Computed values

According to HISS, Ga$_{5}$Sb$_{3}$Te$_{3}$ (Pmm2) has a volume of 30.0 Å³/atom.
At the HSE06 level, V$_{2}$PtSi$_{2}$ (Immm) shows a volume of 13.6 Å³/atom.
At the HSE06 level, InGa$_{2}$PAs$_{2}$ (I$\bar{4}$m2) shows a volume of 23.8 Å³/atom.
According to PBEsol, B$_{3}$N$_{2}$As (I$\bar{4}$m2) (at 7.5 GPa) has a volume of 7.9 Å³/atom.